[rev-vdW-DF2] Si* on Al-terminated RuAl(100) (* = surface-bound atom): shortest bond from adsorbate Si to surface Al = 2.55 Å, shortest bond from adsorbate Si to surface Ru = 3.00 Å
[rev-vdW-DF2] Si2 on the γ-TiAl(110) surface terminated by Al: shortest bond from adsorbate Si to surface Al = 2.47 Å, shortest bond from adsorbate Si to surface Ti = 2.71 Å, Si-Si bond length within the adsorbate = 2.39 Å